8-formula-unit perovskite SrTiO3 cell containing 1 Al and 1 Nb in place of Ti atoms, most stable configuration found, fully relaxed, Pm symmetry, pseudocubic a ≤ b ≤ c, clamped single-domain values at 0 K; LDA (remark: the same calculation in r2SCAN+rVV10 missed its lab check; functionals disagree over twofold along one direction; the cell is polar, so this may be a frozen ferroelectric's response; omits the quantum motion that keeps real SrTiO3 non-polar); smallest eigenvalue of the static dielectric tensor 151; principal static dielectric constant ε2 (ε1 ≤ ε2 ≤ ε3) 187; largest principal static dielectric constant 187
beta-gallia, point defect Ge(Ga), tetrahedral Ga position, defect charge +1, defect conc. 1E20/cm³, carrier–phonon scattering omitted, directional avg.; r²SCAN + T-matrix and Boltzmann transport (remark: this method missed its lab check on dopants that give free carriers; the defect's scattering is probably a little low; probably a little high, from the phonon mesh); relative reduction in κph (300 K) 3.2 %; defect-induced thermal resistivity at 300 K 1.8 m K/kW
reaction Mo(CH2CHCH2)Cp(CO)2* + O* → MoCp(CO)2* + CH2CH(CH2)O* on Mo(321); optB88-vdW//rev-vdW-DF2 (remark: this method puts whole depositions too far uphill); reaction energy relative to isolated adsorbed species, without coadsorbate interactions 0.41 eV
TiSi2(001) (Strukturbericht C54, clean surface), C atom (in CH3; bonded to 3 H, and to Si of the surface) of reacted InMe3 (split into C2H6In (on Si and Ti) and CH3 (on Si)), adsorbed at a surface density of 0.64 × 10¹⁴ per cm²; r²SCAN ΔSCF on r²SCAN+rVV10 geometries (remark: its lab check passed, but had no case like this; the thin slab distorts; the surface is metastable, as it has a lower form; other products may be lower); C 1s core-level binding energy (CLBE, Fermi-level reference, aligned to one measured peak) 284.16 eV